monoclinic Ba3Ga2 (space group C2/c)
functional: DFT (r2SCAN)
density of states N(E) averaged over approximately E_F ± 0.2 eV: 0.548 states/eV per atom

hexagonal LaPdAs (space group P6_3/mmc), (11-20) face, 8.7 Å thick layer
functional: hybrid DFT (HSE06)
calculated E_g^dir: 0.787 eV

hexagonal PdAg (space group P-6m2)
functional: DFT (PBEsol)
density of states N(E) averaged over approximately E_F ± 0.2 eV: 0.472 states/eV per atom
average v_F: 6.589 10⁵ m/s

trigonal Pt3CuAl6 (space group P3m1), (11-20) face, 8.4 Å thick layer
functional: DFT (PBEsol)
remark: doubtful
density of states N(E) averaged over approximately E_F ± 0.2 eV: 0.380 states/eV per atom

rhombohedral NiCuAl3 (space group R3m), (11-20) face, 4.2 Å thick layer
functional: mBEEF
calculated bandgap energy: 0.00 eV

rhombohedral CaAgF3 (space group R3c), Ag(Ca)⁰ defect, cell size N_atoms = 30
functional: DD-RSH-CAM
remark: doubtful
calculated largest spacing between adjacent energy levels near the Fermi level: 6.083 eV

tetragonal Ba2Pt2InSnGe4 (space group P4mm)
functional: DFT (r2SCAN)
density of states N(E) averaged over approximately E_F ± 0.4 eV: 0.344 states/eV per atom

hexagonal MoN (space group P6_3/mmc), Ga(Mo) defect (site 1 of 2), substitution level 1/16
functional: hybrid DFT (HSE06)
remark: doubtful: it includes the strain energy of another functional's geometry
substitution energy: 2.03 eV

tetragonal ScHfPt6 (space group P4/mmm), V(Pt)⁰ defect (next to 4 Hf and 8 Pt), cell size N_atoms = 32
functional: SOGGA
remark: doubtful
density of states N(E) averaged over approximately E_F ± 0.4 eV: 0.436 states/eV per atom

rhombohedral InGaP2 (space group R3m), In(Ga)⁰ defect (site 2 of 4), pure-element reservoirs, 48-atom supercell
functional: hybrid DFT (HSE06)
remark: doubtful: it includes the strain energy of another functional's geometry
E_form: 0.25 eV

Mn2Ga2Sn, film with its surfaces parallel to the (0001) planes, with a thickness of about 15 Å, orientation given in the ordered crystal's own axes
functional: WC
density of states N(E) averaged over approximately E_F ± 0.2 eV: 0.701 states/eV per atom
spin polarization near the Fermi level: -29.37 %
maximum local spin moment: 2.776 μB

In7Sn3 (space group P63mc)
functional: HSEsol
density of states N(E) averaged over approximately E_F ± 0.4 eV: 0.460 states/eV per atom

orthorhombic LaRh2Zn5 (space group Immm), (010) face, 11.2 Å thick layer
functional: HSEsol
remark: doubtful
density of states N(E) averaged over approximately E_F ± 0.2 eV: 0.348 states/eV per atom

rhombohedral Pd2AgSn4 (space group R-3m), Sb(Sn) defect (10-fold site), substitution level 1/16
functional: DFT (LDA)
density of states N(E) averaged over approximately E_F ± 0.4 eV: 0.387 states/eV per atom

Fr2AsCl5 (space group I4mm), neutral Cl vacancy (site 2 of 2), 32-atom cell
functional: hybrid DFT (HSE06)
remark: doubtful
calculated largest spacing between adjacent energy levels near the Fermi level: 2.114 eV

hexagonal NaLiCO3 (space group P-62m), Cl(O) defect (5-fold site), substitution level 1/18
functional: DFT (PBEsol)
net μ_spin per cell: 1 μB
maximum local spin moment: 0.182 μB

orthorhombic perovskite CaTiO3, Mg(Ca) defect, substitution level 1/8
functional: DFT (r2SCAN)
a-axis lattice constant: 5.444 angstrom
lattice constant b: 7.603 angstrom
c-axis length: 5.335 angstrom
mean distance between the dopant and its 8 nearest neighbours: 2.475 angstrom
ΔV/V (per-atom volumes): -0.897 %

T′-La4Ni3O8, Cr(Ni) defect (site 1 of 2), substitution level 1/6
functional: hybrid DFT (HSE06)
remark: doubtful: differences from other cells or methods may come from unequal k-meshes, smearings or other settings
maximum local spin moment: 3.002 μB

Zr5Ti2N7 (space group R-3m)
functional: r2SCAN+SOC
remark: doubtful: it includes the strain energy of another functional's geometry
formation energy per atom: -1.91 eV per atom

triclinic AgSnF6 (space group P-1), V(Sn)⁰ defect, cell size N_atoms = 32
functional: DFT (LDA)
density of states N(E) averaged over approximately E_F ± 0.4 eV: 0.441 states/eV per atom

tetragonal Nb2CoIr5 (space group I4/mmm)
functional: DFT (r2SCAN)
mean atomic volume: 14.4 A^3/atom

Ba2AgO6I (space group R-3), Te substituting for I, 1 in 4
functional: r2SCAN+D3(BJ)
substitution energy: -1.89 eV

CrIrNi (space group P21/m)
functional: TM
density of states N(E) averaged over approximately E_F ± 0.2 eV: 0.810 states/eV per atom

orthorhombic Mg2ZnSSe2 (space group Cmc2_1)
functional: DFT (r2SCAN)
formation energy per atom: -1.31 eV per atom